Computed values

We ran PBE on CdPbSSe(11-20) surface (space group No. 160) (6.1 Å thin film) and found that its E_vac − E_CBM is 3.03 eV.